DFT results

Within r2SCAN, Ru2Te3 (R-3) is found to have a ΔE_f of -0.16 eV per atom.

Within BEEF-vdW, Ru₃CuAl₂ intermetallic (P3̄m1) (remark: doubtful: it includes the strain energy of another functional's geometry) is found to have a ΔE_f of -0.28 eV per atom.

HfZr₂CN₂ (I4/mmm) was studied in MS-B86bl (remark: doubtful: it includes the strain energy of another functional's geometry), where its ΔE_f equals -1.48 eV per atom.

InGa3Al8As12 (Cm) was studied in r²SCAN-L (remark: doubtful: it includes the strain energy of another functional's geometry), where its ΔE_f equals -0.53 eV per atom.

Within HSE06, CaV2O6 (C2/c) is found to have a ΔE_f of -2.70 eV per atom. In the lab, CaV2O6 (C2/m) shows a formation enthalpy of -2335.5 kJ/mol (298 K).

Within PBEsol, Ba3Ag5 (Cmcm) is found to have a ΔE_f of -0.24 eV per atom.

cuprous oxide (Cmcm) was studied in SOGGA (remark: doubtful: it includes the strain energy of another functional's geometry), where its ΔE_f equals -0.23 eV per atom. Experiment gives Cu2O (cubic, Pn-3m) a formation enthalpy of -166.7 kJ/mol (298 K).

Within PET-OMat-S (machine-learned potential), the strontium copper arsenide Sr₂Cu₆As₅ (I4/mmm) is found to have a ΔE_f of -0.38 eV per atom.

Within r²SCAN+SOC, ScHfAg intermetallic (Pnma) is found to have a ΔE_f of -0.09 eV per atom.

Within PBEsol, LaScTiIr2 (I-4m2) is found to have a ΔE_f of -0.72 eV per atom.

Zn₄Si₃GeO₁₂ (P1̄) was studied in PBEsol, where its ΔE_f equals -2.03 eV per atom.

Within HSE06, La2PtN2 (I4/mmm) (remark: doubtful: it includes the strain energy of another functional's geometry) is found to have a ΔE_f of -1.34 eV per atom.

Within PET-OMat-S (machine-learned potential), MoFe4 (I4/mmm) is found to have a ΔE_f of 0.04 eV per atom.

Within r2SCAN, In2Ga2As3Sb (Cm) is found to have a ΔE_f of -0.30 eV per atom.

Ca2Al3Ga5 (C222) was studied in r2SCAN, where its ΔE_f equals -0.41 eV per atom.

TiMnRuAl intermetallic (F4̄3m) was studied in PET-OMat-S (machine-learned potential), where its ΔE_f equals -0.54 eV per atom.

Within r2SCAN, Au8CuGe2 (C2/m) is found to have a ΔE_f of 0.08 eV per atom.

Ti₅SeS₃ (Cm) was studied in TM (remark: doubtful: it includes the strain energy of another functional's geometry), where its ΔE_f equals -1.32 eV per atom.

Within MACE-MPA-0 (machine-learned potential), ZrPtGa2 (Pnma) is found to have a ΔE_f of -0.76 eV per atom.

Within r2SCAN, Rh₅CuAl₆ intermetallic (Immm) is found to have a ΔE_f of -1.00 eV per atom.

the cesium gold cadmium oxide Cs₂AuCdO (P2₁/m) was studied in PBEsol, where its ΔE_f equals -0.66 eV per atom.

Within LDA, Hf3ZrS2Se6 (Pm) (remark: doubtful: it includes the strain energy of another functional's geometry) is found to have a ΔE_f of -1.41 eV per atom.

Within r²SCAN+rVV10, the magnesium mercury zinc sulfide MgHg₂ZnS₄ (P3m1) is found to have a ΔE_f of -0.78 eV per atom.

Within LDA, the hafnium titanium niobium nitride Hf₅TiNbN₇ (R3m) (remark: doubtful: it includes the strain energy of another functional's geometry) is found to have a ΔE_f of -2.08 eV per atom.

Ag₃TeSe₃F (R3m) was studied in WC (remark: doubtful: it includes the strain energy of another functional's geometry), where its ΔE_f equals -0.20 eV per atom.

ordered Ge₀.₅Si₀.₅O₂ (P4̄2₁m) was studied in PBEsol, where its ΔE_f equals -2.27 eV per atom.

MgHf4Zr5 (P4/mmm) was studied in HSE06 (remark: doubtful: it includes the strain energy of another functional's geometry), where its ΔE_f equals 0.07 eV per atom.

Within N12, an atomically thin sheet of indium hafnium selenide In₂HfSe₃ (P2₁/m) (layer number N = 1) (remark: doubtful: it includes the strain energy of another functional's geometry) is found to have a ΔE_f of -0.67 eV per atom.

PtNi₈ intermetallic (I4/mmm) was studied in HSE06 (remark: doubtful: it includes the strain energy of another functional's geometry), where its ΔE_f equals -0.12 eV per atom.

Within HSE06, RuNi₂Pt₂Pd intermetallic (I4̄m2) (remark: doubtful) is found to have a ΔE_f of -0.15 eV per atom.

RuCo₃NiAg₃ intermetallic (P1) was studied in PBEsol, where its ΔE_f equals 0.33 eV per atom.

Within HSE06, the francium lutetium sulfide FrLuS₂ (R3̄m) is found to have a ΔE_f of -1.93 eV per atom.